Simulation summary

Calculations on Cs3RbCl2Br2 (No. 139) with PBE+D3 yield a mean electron effective mass of 0.41 electron masses.
Calculations on ordered AlAs0.5P0.5 (No. 11) with DFT-PBEsol (remark: doubtful) yield a mean electron effective mass of 0.18 electron masses.
With DFT-PBE, we obtain for NaLiCu2O4 (No. 2) a mean electron effective mass of 0.78 electron masses.
With DFT-PBEsol, we obtain for Sr3TiMoO8 (No. 160) (remark: doubtful) a mean electron effective mass of 4.12 electron masses.
Calculations on an ultrathin sheet of ordered GeS0.5Se0.5 (No. 11) (1 ML) with GLLB-SC yield a mean electron effective mass of 0.29 electron masses.
Calculations on HfTiNi2Sn2 (No. 31) with DFT (r2SCAN) (remark: doubtful) yield a mean electron effective mass of 0.66 electron masses.
With AM05, we obtain for Li2GeSe2S (No. 9) (remark: doubtful) a mean electron effective mass of 0.47 electron masses.
Calculations on Mg3Hg3Se5S (No. 8) with DFT-PBE yield a mean electron effective mass of 0.05 electron masses.